crystal & space group & method & remark & formation energy per atom [eV per atom] \\
\hline
Ba$_{2}$LaTaO$_{6}$ & P4/mmm & DFT (r2SCAN) & - & -3.1 \\
CoPdPAs & Pmm2 & SevenNet-l3i5 (machine-learned potential) & doubtful: it relaxed to a cell whose proportions differ from the given one's by over 8% & -0.3 \\
SnAsBr & P3m1 & PET-MAD-S 1.6 (machine-learned potential) & doubtful: it includes the strain energy of another functional's geometry & -0.3 \\
Cr3InN & Pm-3m & MACE-MPA-0 (machine-learned potential) & - & -0.1 \\
GaSb$_{3}$Se$_{3}$Te$_{3}$ & Cm & DFT (LDA) & doubtful: it includes the strain energy of another functional's geometry & -0.1 \\
BaLu2Zr & P-6m2 & PET-OMat-S (machine-learned potential) & - & 0.2 \\
In$_{2}$GaAlAs$_{4}$ & P3m1 & SevenNet-0 (machine-learned potential) & - & -0.3 \\
TiTaNbAl$_{9}$ & Fmm2 & DFT (r2SCAN) & doubtful: it includes the strain energy of another functional's geometry & -0.4 \\